First-principles data

| formula | symmetry | method | calculated smallest valence-to-conduction band gap at the same k-point [eV] |
|---|---|---|---|
| monoclinic InAl3O6 | #8 | DFT (PBEsol) | 3.397 |